Task: estimate the HSE06 result for a (110)-oriented Hf2TaNi surface (space group P4/mmm) (t_film = 11.0 Å).
Answer: work function φ 4.2 eV

Task: estimate the r2SCAN result for a (10-11)-oriented Pd3Te4 surface (space group R-3m) (t_film = 10.5 Å).
Answer: work function φ 4.8 eV

Task: estimate the HSE06 result for a (11-20)-oriented eta-Ti3N2 surface (t_film = 4.5 Å).
Answer: work function φ 3.0 eV

Task: estimate the r2SCAN result for a (100)-oriented YTi2Co2 surface (space group I4/mmm) (t_film = 8.2 Å).
Answer: work function φ 3.7 eV

Q: What does r2SCAN+SOC give for a (100)-oriented Ti5WGe2Si2 surface (space group Cmmm) (t_film = 3.5 Å)?
A: The work function φ is 3.9 eV.

Q: What does vdW-DF-C09 give for a (10-10) film of YAgSn (around 8 angstroms thick, outermost silver swapped out for cadmium) (remark: doubtful)?
A: The work function φ is 4.3 eV.

Task: estimate the HSE06 result for a (10-11)-oriented Ir3Zn2 surface (space group R-3m) (t_film = 7.1 Å).
Answer: work function φ 4.8 eV

Q: What does r2SCAN give for a (110)-oriented MgZrPtPd surface (space group F-43m) (t_film = 13.7 Å)?
A: The work function φ is 3.9 eV.